With PET-MAD-S 1.6 (machine-learned potential), we obtain for trigonal ordered Cd0.5Zn0.5Se0.5Te0.5 (P3m1) a ΔEf of -0.69 eV/atom.

With r2SCAN, we obtain for Al2TeSe (R3m) (remark: doubtful: it includes the strain energy of another functional's geometry) a ΔEf of -0.62 eV/atom.

Calculations on tetragonal Bi2Se2Te (I-4m2) with SevenNet-0 (machine-learned potential) yield a ΔEf of -0.14 eV/atom. Measurements on Bi2Se2Te (R-3m) find a formation enthalpy of -128 kJ/mol, or -0.265 eV/atom.

With SevenNet-l3i5+D3(BJ) (machine-learned potential), we obtain for monoclinic ordered Ge0.75Sn0.25O2 (C2/m) a ΔEf of -1.69 eV/atom.

With PBE, we obtain for orthorhombic RuCu3 (Cmmm) (remark: doubtful: it includes the strain energy of another functional's geometry) a ΔEf of 0.19 eV/atom.

Calculations on tetragonal Mn2NiGaN (P4/mmm) with BLYP (remark: doubtful) yield a ΔEf of -0.26 eV/atom.

With SevenNet-l3i5 (machine-learned potential), we obtain for tetragonal ordered Rb0.5K0.5MgF3 (P4/mmm) a ΔEf of -3.31 eV/atom.

Calculations on tetragonal Ag2PdH4 (I4/mmm) with PET-OMAD-S (machine-learned potential) yield a ΔEf of 0.12 eV/atom.